{"formula": "Ga0.9In0.1TaO4", "sg": "P2/c", "case": "random solid solution", "xc": "HSE", "computed electronic band gap E_g with SOC included [eV]": 5.19, "computed smallest direct band-gap energy E_g,dir [eV]": 5.44, "computed band-gap bowing [eV]": -0.04}
{"formula": "Cs2NaMnF6(11-1) surface", "sg": "C2/m", "case": "Cs termination above F", "xc": "r2SCAN+U", "direction-averaged surface stress (tensile positive) [N/m]": 0.0}